formula & case & theory & remark & thermochemical threshold energy at 0 K [eV] \\
\hline
electron-impact cracking of SiF(NCO) gas to SiF⁺ + NCO + 2e⁻ & - & CCSD(T)//ωB97X-D3(BJ) & not checked against measurements & 12.29 \\
the gas-phase dissociative electron attachment e⁻ + AlCl(OtBu) → AlCl + OtBu⁻ & - & B2GP-PLYP-D3(BJ)//ωB97X-D3(BJ) & not checked against measurements & 1.18 \\
gas-phase dissociative ionization e⁻ + PGMEA → CH3OCH2C(CH3)OC(O)CH3 + H⁺ + 2 e⁻ & parent molecule: 1-methoxy-2-propyl acetate & PBE0-D3(BJ)//ωB97X-D3(BJ) & - & 17.60 \\
dissociative ionization of gaseous Ge(SiH$_3$)$_2$ by electron impact to give Ge(SiH$_3$) + SiH$_3$⁺ + 2 e⁻ & - & ωB97M-V//ωB97X-D3(BJ) & not checked against measurements & 10.47 \\
the gas-phase dissociative electron attachment e⁻ + IrOI2 → IrOI + I⁻ & - & PBE0-D3(BJ)//ωB97X-D3(BJ) & not checked against measurements; a ground state's spin is unsure & -0.52 \\
dissociative electron capture by gaseous (CH$_2$SiH$_3$)$_2$ to give SiH$_3$CH$_2$CH$_2$SiH$_2$⁻ and atomic hydrogen & parent molecule: 1,4-disilabutane & B2GP-PLYP-D3(BJ)//ωB97X-D3(BJ) & not checked against measurements & 2.56 \\
the gas-phase ion-pair formation e⁻ + BCl(NEtMe) → B(NEtMe)⁺ + Cl⁻ + e⁻ & - & r2SCAN-D4//ωB97X-D3(BJ) & not checked against measurements & 8.20 \\
electron-impact dissociative attachment of AsClBr$_2$ gas forming AsClBr and Br⁻ & - & B2GP-PLYP-D3(BJ)//ωB97X-D3(BJ) & not checked against measurements & -0.69 \\
gas-phase dissociative ionization e⁻ + GaMe3(AsH3) → GaMe2(AsH3) + CH3⁺ + 2 e⁻ & - & B2GP-PLYP-D3(BJ)//ωB97X-D3(BJ) & not checked against measurements & 13.00 \\
dissociative electron capture by gaseous C$_3$F$_6$ to give CF$_3$CCF$_2$⁻ and atomic fluorine & parent molecule: hexafluoropropene & ωB97M-V//ωB97X-D3(BJ) & not checked against measurements & 2.11 \\
electron-attachment-induced CO loss from gas-phase AgCl(CO) giving AgCl⁻ & - & CCSD(T)//ωB97X-D3(BJ) & not checked against measurements & -0.43 \\
gas-phase dissociative electron attachment e⁻ + InMe(SiH3) → In(SiH3)⁻ + CH3 & - & CCSD(T)//ωB97X-D3(BJ) & not checked against measurements & 0.46 \\